Computed values

When Ba$_6$P$_3$ICl$_2$ (space group #12) is calculated with r2SCAN+rVV10, the formation energy is -1.88 eV atom⁻¹.
We ran r²SCAN on SrMnIn$_4$ (space group #63) and found that its formation energy is -0.30 eV atom⁻¹.
When V$_2$IrAl (space group #216) is calculated with r²SCAN, the formation energy is -0.64 eV atom⁻¹.
When RuTa$_3$S$_6$ (space group #182) is calculated with r²SCAN, the formation energy is -1.14 eV atom⁻¹.
We ran r²SCAN on SrZn (space group Pm-3m) and found that its formation energy is -0.16 eV atom⁻¹.
We ran r²SCAN on LaY$_2$Mg$_3$RhIr$_2$ (space group #38) and found that its formation energy is -0.67 eV atom⁻¹.
When Sr$_2$CaTi$_3$O$_9$ (space group #1) is calculated with r²SCAN, the formation energy is -3.44 eV atom⁻¹.
When ScNiSn$_2$ (space group #63) is calculated with r²SCAN, the formation energy is -0.40 eV atom⁻¹.
When π-yttrium orthoborate is calculated with r²SCAN, the formation energy is -3.38 eV atom⁻¹.
We ran r2SCAN+rVV10 on Nd$_3$Au$_3$Bi$_4$ (space group #220) and found that its formation energy is -0.86 eV atom⁻¹.
We ran r²SCAN on Y2CoCuC (space group P4/mmm) and found that its formation energy is -0.32 eV atom⁻¹.
When MnFe2(PO4)3 (space group Pm) is calculated with r2SCAN+U, the formation energy is -2.24 eV atom⁻¹.
We ran r²SCAN on CmAuAl$_4$Ge$_2$ (space group #166) and found that its formation energy is -0.48 eV atom⁻¹.
When Mg2Pd8Sn (space group C2/m) is calculated with r²SCAN, the formation energy is -0.49 eV atom⁻¹.
When Sr$_2$MgPd$_3$Zn$_4$ (space group #115) is calculated with r²SCAN, the formation energy is -0.48 eV atom⁻¹.
When AcON (space group #12) is calculated with r²SCAN, the formation energy is -2.35 eV atom⁻¹.
When ErU2O2S3 (space group I4/mmm) is calculated with r²SCAN, the formation energy is -2.78 eV atom⁻¹.
We ran r²SCAN on Nb6PtGa (space group I4/mmm) and found that its formation energy is -0.27 eV atom⁻¹.
We ran r²SCAN on NaPuF$_4$ (space group #123) and found that its formation energy is -3.77 eV atom⁻¹.
We ran r²SCAN on Ca$_2$Cu$_4$As$_3$P (space group #115) and found that its formation energy is -0.57 eV atom⁻¹.
When Fe$_3$NiSb$_{12}$ (space group #148) is calculated with r²SCAN, the formation energy is -0.01 eV atom⁻¹.
We ran r2SCAN+rVV10 on Y6Pt2Te3S (space group C2/m) and found that its formation energy is -1.61 eV atom⁻¹.
We ran r2SCAN+U+rVV10 on MnTiF$_6$·6H$_2$O (space group #148) and found that its formation energy is -1.80 eV atom⁻¹.
When Ti$_3$Pt$_4$Si$_4$ (space group #71) is calculated with r²SCAN, the formation energy is -0.90 eV atom⁻¹.